DFT results

hexagonal Ti3MnO8 (P63mc), neutral missing oxygen atom (site 2 of 4), 24-atom cell; PBE; total spin moment per cell: 8 μB; highest spin magnetic moment among all atomic sites: 3.414 μB
rhombohedral NaLiTa2O6 (R3), hafnium at the tantalum position (site 2 of 2), 1 in 8; r2SCAN (remark: doubtful); total spin moment per cell: 1 μB
Na4Li2MnCl8 (I4/mmm), neutral Na-on-Li antisite, 30-atom cell; r2SCAN; total spin moment per cell: 10 μB; highest spin magnetic moment among all atomic sites: 4.472 μB
orthorhombic CsLi2Cl3 (Cmcm), zinc at the lithium position, 1 in 8; PBEsol; total spin moment per cell: 1 μB; highest spin magnetic moment among all atomic sites: 0.325 μB
orthorhombic BN (Fmm2), neutral missing boron atom, 24-atom cell; TASK; total spin moment per cell: 3 μB; highest spin magnetic moment among all atomic sites: 0.368 μB
Janus SnSSe (P3m1), phosphorus at the selenium position, under +0.75% of biaxial strain in the (0001) plane, 1 in 9; LDA (remark: doubtful); total spin moment per cell: 0.379 μB; highest spin magnetic moment among all atomic sites: 0.173 μB
tetragonal BaZrO3 (I4/mcm), neutral missing barium atom, 30-atom cell; PBE (remark: doubtful); total spin moment per cell: 1.977 μB
rhombohedral ordered Mg0.5Zn0.5O (R-3m), neutral missing zinc atom, under +2.4% of biaxial strain in the (0001) plane ({111} on the underlying cubic axes), 28-atom cell; LAK; total spin moment per cell: 2 μB; highest spin magnetic moment among all atomic sites: 0.168 μB
orthorhombic Mg2Cd2STe3 (Pmm2), indium at the cadmium position (next to 4 Te), 1 in 8; LDA (remark: doubtful); total spin moment per cell: 0.499 μB; highest spin magnetic moment among all atomic sites: 0.130 μB
monoclinic ZnSiO3 (Cm), neutral missing silicon atom (4-fold site), 30-atom cell; PBEsol (remark: doubtful); total spin moment per cell: 4 μB
trigonal K2RhF6 (P-3m1), neutral missing potassium atom, 27-atom cell; HSE06; total spin moment per cell: 4 μB; highest spin magnetic moment among all atomic sites: 0.762 μB
rock-salt NaF (Fm-3m), sulfur at the fluorine position, 1 in 16; PBEsol; total spin moment per cell: 0.999 μB; highest spin magnetic moment among all atomic sites: 0.489 μB
orthorhombic ordered In0.5Ga0.5S (Pmn21), neutral missing gallium atom, 32-atom cell; mBJ (remark: doubtful); total spin moment per cell: 1 μB
rhombohedral NiO (R-3m), neutral oxygen self-interstitial, 28-atom cell; PBEsol; total spin moment per cell: 0.002 μB; highest spin magnetic moment among all atomic sites: 1.219 μB
monoclinic ordered Ge0.5Si2.5N4 (Pm), neutral missing nitrogen atom (site 3 of 8), 28-atom cell; SCAN (remark: doubtful); total spin moment per cell: 0.500 μB; highest spin magnetic moment among all atomic sites: 0.078 μB
monoclinic ordered In0.8Al0.2P (Cm), neutral missing phosphorus atom (site 1 of 5), 30-atom cell; LDA (remark: doubtful); total spin moment per cell: 0.000 μB; highest spin magnetic moment among all atomic sites: 0.000 μB